First-principles data

When a Ni2AsBi(11-20) slab (P-6m2, no. 187) (slab thickness = 5.7 Å) is calculated with PBEsol, the surface energy per unit area is 1.04 J/m2.
We ran PBE+D3 on a Ga2SbBi(11-20) slab (R3m, no. 160) (slab thickness = 11.2 Å) (remark: doubtful: it includes the strain energy of another functional's geometry) and found that its surface energy per unit area is 0.54 J/m2.
We ran rev-vdW-DF2 on Ni3Cl5Br (Cm, no. 8) and found that its net magnetization is 0.67 μB/atom.
When Ca2WN2 (C2/m, no. 12) is calculated with PBE, the length of lattice vector a is 11.02 Å, the b is 5.159 Å, the unit-cell parameter c is 6.599 Å, the mass per unit volume is 5.798 g/cm³, the mean NN distance is 2.123 Å and the angle between the a and c axes of the conventional cell is 116.9 degrees.
When a Ru2PSb(100) slab (Pmn21, no. 31) (slab thickness = 9.4 Å) is calculated with PBEsol (remark: doubtful: it includes the strain energy of another functional's geometry), the surface energy per unit area is 1.38 J/m2.
We ran PET-OMat-S (machine-learned potential) on Sb(Se) in a sheet of germanium monoselenide (1/18 substitution) and found that its energy of substitution is 1.31 eV.
When Al3GaSb4 (P-43m, no. 215) is calculated with SevenNet-l3i5 (machine-learned potential), the volume is 30.1 Å³ per atom.
We ran r2SCAN+SOC on a TlBi(110) slab (F-43m, no. 216) (slab thickness = 14.5 Å) (remark: doubtful: it includes the strain energy of another functional's geometry) and found that its surface energy per unit area is 0.24 J/m2.
When Ti2C (R-3m) is calculated with MACE-MPA-0 (machine-learned potential), the volume is 13.2 Å³ per atom.
When Sn3CGe2 (P3m1, no. 156) is calculated with LDA (remark: doubtful), the density of states N(E) averaged over approximately E_F ± 0.4 eV is 0.160 states/eV per atom.
When a HfZrN2(110) slab (P4/mmm, no. 123) (slab thickness = 6.8 Å) is calculated with LDA (remark: doubtful: it includes the strain energy of another functional's geometry), the surface energy per unit area is 1.92 J/m2.
When an In2GaAsSb2(010) slab (Imm2, no. 44) (slab thickness = 13.3 Å) is calculated with r2SCAN, the mean NN distance is 2.635 Å, the extent of the slab's atomic coordinates along the surface normal is 11.49 Å and the shortest nearest-neighbor distance is 2.581 Å.
When Vac(N)[0] (site 8 of 8) in ZrGe2Si3N8 (Pm, no. 6) (42-atom supercell, elemental reference states) is calculated with r2SCAN+rVV10 (remark: doubtful: it includes the strain energy of another functional's geometry), the E_f is 3.27 eV.
When N(C) (next to 6 Ta) in HfTaAlC (P-3m1, no. 164) (1/8 substitution) is calculated with r2SCAN, the length of lattice vector a is 3.162 Å, the unit-cell parameter c is 14.10 Å, the mean distance between the dopant and its 6 nearest neighbours is 2.200 Å and the relative change in mean atomic volume is -0.381 %.
When a two-dimensional structure of Na2ReI6 is calculated with PBEsol, the ionization potential (IP) is 6.02 eV.
When the (010) surface of Pd2SiGe (Pmc21) (12.3 Å film) is calculated with PBEsol, the density of states N(E) averaged over approximately E_F ± 0.2 eV is 0.422 states/eV per atom.
When a HfTa2C3(10-10) slab (P-3m1, no. 164) (slab thickness = 5.5 Å) is calculated with PBEsol, the surface energy per unit area is 4.13 J/m2.
When Cd(Zn) in Mg2ZnO3 (P-3m1, no. 164) (1/6 substitution) is calculated with PET-OMat-S (machine-learned potential), the energy of substitution is 1.09 eV.
When Sn2Ge3Si3 (P3m1, no. 156) is calculated with r2SCAN, the length of lattice vector a is 4.101 Å and the unit-cell parameter c is 13.53 Å.
When Si(C)[0] in GeSiC2 (P-4m2, no. 115) (periodic cell with 32 atoms) is calculated with PBE, the average nearest-neighbor outward relaxation at the defect site is 0.244 Å and the max. displacement of host atoms is 0.254 Å.
We ran PBE on LuAg (Pm-3m, no. 221) and found that its density of states N(E) averaged over approximately E_F ± 0.4 eV is 0.602 states/eV per atom.
We ran PBEsol on GaAlNAs (P3m1, no. 156) and found that its E_form is -0.38 eV atom⁻¹.
We ran PBE on wurtzite BeSe (P63mc) and found that its volume is 17.4 Å³ per atom.
When Zn substituting for Hg in CaHgBi (F-43m) (1 in 8) is calculated with vdW-DF (remark: doubtful: it includes the strain energy of another functional's geometry), the energy of substitution is 0.06 eV.
When Mo2CoNi (Pmmm, no. 47) is calculated with PBEsol (remark: doubtful: it includes the strain energy of another functional's geometry), the E_form is 0.00 eV atom⁻¹.
When Al(i)[0] in InAl4P5 (Cm, no. 8) (30-atom supercell, elemental reference states) is calculated with PBE (remark: doubtful), the E_f is 3.71 eV.
We ran PBEsol on a Hf2TiC2O(110) slab (I4/mmm, no. 139) (slab thickness = 6.8 Å) and found that its mean NN distance is 2.148 Å, its extent of the slab's atomic coordinates along the surface normal is 4.658 Å and its shortest nearest-neighbor distance is 2.011 Å.
When LaGaSe3 (R3c, no. 161) is calculated with PBE, the E_form is -1.16 eV atom⁻¹.
When P(S) (next to 3 W) in TaWS2Se2 (P3m1, no. 156) (1/8 substitution) is calculated with PBE+D3(BJ), the energy of substitution is 1.69 eV.
We ran PBE on a neutral Al-on-Ga antisite in a sheet of InGa2Al3Te6 (36-atom cell) (remark: doubtful) and found that its ionization potential (IP) is 5.14 eV.
When Rb3Ag2AuC6N6 (P-1, no. 2) is calculated with revPBE (remark: doubtful), the directional harmonic mean hole mass ⟨1/m_h*⟩⁻¹ is 3.008 m₀.
When rock-salt NbC (Fm-3m) is calculated with r2SCAN, the density of states N(E) averaged over approximately E_F ± 0.2 eV is 0.354 states/eV per atom and the average Fermi velocity is 8.442 10⁵ m/s.